{"compound": "a-InGaZnO₄ at a low density of 5.53 g/cm³", "system": "Ga atom (bonded to 5 O; 3.72 Å from the defect) at interstitial H (charge -1; as H on metal; nearest metals Zn at 1.6 Å, Zn at 1.7 Å, In at 2.3 Å, Ga at 3.3 Å and Zn at 3.5 Å)", "method": "HSE06 on r2SCAN geometries", "remark": "such values missed their lab check; a learned potential made the glass; usually not the lowest form at this charge", "gallium-71 quadrupolar coupling C_Q [MHz]": -20.3}